{"compound": "trigonal BaZnO2 (barium zinc oxide)", "space_group": "P3_121", "system": "-1% [1-100] uniaxial strain", "method": "PBEsol", "total energy per atom referenced to zero strain [meV/atom]": 0.442, "uniaxial stress (tension positive) [GPa]": -0.855}
{"compound": "alpha-As2Te3", "space_group": "C2/m", "system": "+2% biaxial strain parallel to (001)", "method": "r²SCAN+D3(BJ)", "total energy per atom referenced to zero strain [meV/atom]": 4.056, "mean in-plane stress (negative in compression) [GPa]": 1.076}
{"compound": "Li2O", "space_group": "Fm-3m", "system": "+2.4% biaxial strain in the (110) plane", "method": "r²SCAN+D3(BJ)-ATM", "total energy per atom referenced to zero strain [meV/atom]": 5.739, "mean in-plane stress (negative in compression) [GPa]": 4.689}
{"compound": "rhombohedral Ga3Al2P2Sb3", "space_group": "R3m", "system": "sheared by +6.75% between the [11-20] and [1-100] axes", "method": "PBEsol", "total energy per atom referenced to zero strain [meV/atom]": 12.85, "shearing stress (τ) [GPa]": 2.444}
{"compound": "tetragonal Hg3SeTe2", "space_group": "I-4m2", "system": "-2.25% [100] uniaxial strain", "method": "Stillinger-Weber (force field)", "total energy per atom referenced to zero strain [meV/atom]": 2.179, "uniaxial stress (tension positive) [GPa]": -0.949}
{"compound": "tetragonal intermetallic Nb2MoZn", "space_group": "P4/mmm", "system": "-0.75% [110] uniaxial strain", "method": "PET-OMat-S (machine-learned potential)", "total energy per atom referenced to zero strain [meV/atom]": 0.591, "uniaxial stress (tension positive) [GPa]": -1.437}
{"compound": "monoclinic Cu2Ga2SeTe3", "space_group": "C2", "system": "-2.4% biaxial strain parallel to (001)", "method": "PET-OMat-S (machine-learned potential)", "total energy per atom referenced to zero strain [meV/atom]": 7.964, "mean in-plane stress (negative in compression) [GPa]": -2.008}
{"compound": "orthorhombic intermetallic MgPt2Ni", "space_group": "Cmmm", "system": "sheared by +4.5% between the [010] and [100] axes", "method": "MACE-MPA-0 (machine-learned potential)", "total energy per atom referenced to zero strain [meV/atom]": 8.631, "shearing stress (τ) [GPa]": 4.259}